Simulation summary

According to r²SCAN+rVV10, a shorted capacitor of wurtzite Zn0.67Mg0.33O (0001) between Nb-ended NbN(111) electrodes (8 cation planes thick, ordered alloy with zigzag chains of the rarer cation, rock-salt NbN strained to fit the film, single domain, at the interface that the polarization points away from) (remark: not checked against measurements; an interface reacted) has an O(film)–Nb(electrode) contacts per unit interface area of 18.4 per nm², a shortest O(film)–Nb(electrode) distance of 2.03 Å, an average O–Nb contact length (O in the film, Nb in the electrode) of 2.07 Å, a Zn(film)–Nb(electrode) contacts per unit interface area of 22.0 per nm², a shortest Zn(film)–Nb(electrode) distance of 2.90 Å and an average Zn–Nb contact length (Zn in the film, Nb in the electrode) of 3.05 Å.